Computed values

gas-phase reaction between SiH₃Cl and atomic H yielding SiH₃ and HCl by abstraction / ωB97X-D3(BJ) / Si–Cl bond distance (reacting bond, first reactant) 2.05 Å / Mayer bond index for the Si-Cl bond that reacts in the first reactant 1.13 / net charge on the Si atom in reactant 1 by Hirshfeld partitioning 0.34 e
the gas-phase ligand exchange CrO2Cl2 + Si2H6 → CrH(O)2Cl + SiH3SiH2Cl / ωB97X-D3(BJ) / newly formed Si–Cl bond distance in product 2 2.06 Å / Si–Cl Mayer bond order in the second product (new bond) 1.11 / reaction-site Si charge in product 2 (Hirshfeld partitioning) 0.25 e